GGA-PBEsol run on In3ScN4 (P-43m) finished: volume per atom = 15.1 Å^3/atom
MACE-MPA-0 (machine-learned potential) run on CaMgZr2O6 (Pmn21) finished: volume per atom = 12.7 Å^3/atom